Computed values

[PBEsol+D3] rhombohedral CdIn4P4S (R3m, #160): hole effective mass mh* harmonically averaged over directions = 0.152 m0
[TASK] InSe (C2/m), -1% biaxial strain in the (100) plane (remark: doubtful): hole effective mass mh* harmonically averaged over directions = 0.365 m0 [experimental value: unstrained InSe (γ, R3m): hole mass = 0.17 m_e (along c, photoluminescence)]
[rev-vdW-DF2] triclinic Hf2ZrSnS8 (P1, #1) (remark: doubtful: the gap is so narrow that the bands may be inverted): hole effective mass mh* harmonically averaged over directions = 0.680 m0
[TASK] trigonal Sb4TeSe3Cl4 (P3m1, #156), -2.4% biaxial strain in the (0001) plane, other dimensions held: hole effective mass mh* harmonically averaged over directions = 1.187 m0
[r²SCAN] rhombohedral PbCd3S2Se2 (R3m, #160): hole effective mass mh* harmonically averaged over directions = 0.722 m0
[GGA-PBEsol] trigonal RbLiMoO4 (rubidium lithium molybdate) (P31c, #159), +1% biaxial strain in the (0001) plane, other dimensions held (remark: doubtful): hole effective mass mh* harmonically averaged over directions = 3.762 m0
[GGA-PBEsol] MgCd2Sn2S5 (R-3m) (remark: doubtful: the gap is so narrow that the bands may be inverted): hole effective mass mh* harmonically averaged over directions = 0.376 m0
[GGA-PBEsol] Al2SiO5 (Cmcm): hole effective mass mh* harmonically averaged over directions = 2.131 m0, Hill shear modulus = 122.3 GPa, Young's modulus E in the Hill approximation = 310.1 GPa, Hill-averaged Poisson ratio = 0.268, longitudinal acoustic velocity (polycrystalline average) = 10.32 km s⁻¹ [experimental value: Al2SiO5 (andalusite, Pnnm): longitudinal speed of sound = 9.573 km/s (single crystal, Reuss average from single-crystal constants, Brillouin scattering); Al2SiO5 (sillimanite, Pnma): shear modulus = 91.5 GPa (single crystal, 298 K, isotropic aggregate value), Young's modulus = 236 GPa (single crystal, isotropic average), Poisson's ratio = 0.271 (single crystal, 298 K, Hill average from single-crystal elastic constants, Brillouin scattering)]